Computed values

Crystal & Symmetry & Method & Remark & Formation energy per atom [eV per atom] & measured \\
\hline
ZrZn3 & Pm-3m & AM05 & - & -0.31 & - \\
BaAl$_{2}$ZrO$_{6}$ & P4/mmm, No. 123 & PBE & - & -2.87 & - \\
TiWO5 & Amm2 & PBE & doubtful: it includes the strain energy of another functional's geometry & -2.43 & - \\
WC-type chromium monocarbide & - & MACE-MPA-0 (machine-learned potential) & - & 0.05 & - \\
Co$_{2}$VP$_{2}$O$_{9}$ & I4cm, No. 108 & PBE+U & - & -2.31 & - \\
Li$_{3}$Al$_{2}$As$_{2}$ & C2/m, No. 12 & PBEsol & - & -0.25 & - \\
Tm4Fe3Al16 & P4/mmm & PBE & - & -0.40 & - \\
HfPtNi2Si4 & Pm & PET-OMat-S (machine-learned potential) & - & -0.47 & - \\
WMo$_{3}$S$_{6}$Se$_{2}$ & Pmm2, No. 25 & r2SCAN+rVV10 & doubtful: it includes the strain energy of another functional's geometry & -0.96 & - \\
Hf$_{3}$TiAlSi$_{3}$ & Pm, No. 6 & LDA & - & -0.77 & - \\
Fe4CoPd2Ni & R3m & MACE-MPA-0 (machine-learned potential) & - & 0.06 & - \\
HfVN2 & P-6m2 & PBE & - & -1.22 & - \\
lanthanum scandate & P3m1, No. 156 & PBE & - & -3.38 & - \\
cubic SrTiO3 & Pm-3m & TPSS & doubtful: it includes the strain energy of another functional's geometry & -3.23 & formation enthalpy -1672.4 kJ/mol (298 K) \\
HfZrWN3 & P3m1 & PBE & - & -1.08 & - \\
InGa$_{2}$Al$_{3}$N$_{6}$ & Cm, No. 8 & MACE-MPA-0 (machine-learned potential) & - & -0.90 & - \\
Sr$_{3}$P$_{4}$ & Fdd2, No. 43 & PBEsol & - & -1.00 & - \\
B$_{6}$N$_{5}$As & Cm, No. 8 & PBEsol & - & -0.65 & - \\
Ca3CdF8 & Pm-3m & PBE+D3 & - & -3.70 & - \\
Zr$_{2}$SnPtS$_{8}$ & C2/c, No. 15 & revPBE & doubtful: it includes the strain energy of another functional's geometry & -0.87 & - \\
AuYTe2 & P3m1 & PBEsol & - & -0.74 & - \\
YInN$_{2}$ & R$\bar{3}$m, No. 166 & LDA & doubtful: it includes the strain energy of another functional's geometry & -1.03 & - \\
TiTeO$_{4}$ & Cmmm, No. 65 & SevenNet-l3i5 (machine-learned potential) & - & -1.88 & - \\
HfPtP$_{2}$Cl$_{2}$ & P2/m, No. 10 & LAK & doubtful: it includes the strain energy of another functional's geometry & -0.61 & - \\
ScInN$_{2}$ & P$\bar{3}$m1, No. 164 & PET-OMAD-S (machine-learned potential) & - & -0.95 & - \\
TiWAl$_{2}$ & Cmmm, No. 65 & WC & doubtful: it includes the strain energy of another functional's geometry & -0.21 & - \\
Ba$_{2}$HfZrN$_{4}$ & P4mm, No. 99 & MACE-MPA-0 (machine-learned potential) & - & -1.36 & - \\
Ca$_{2}$Mn$_{3}$Ni$_{9}$As$_{7}$ & P$\bar{6}$, No. 174 & PBE & - & -0.49 & - \\
Sn4Pb9Si3 & P3m1 & PBEsol & - & 0.35 & - \\
SbVTe4 & P-6m2 & PBE+D3(BJ) & - & -0.07 & - \\
LiNa2CuTe2 & P-6m2 & AM05 & - & -0.66 & - \\
ZrVN$_{2}$ & Imm2, No. 44 & PET-OMat-S (machine-learned potential) & - & -1.21 & - \\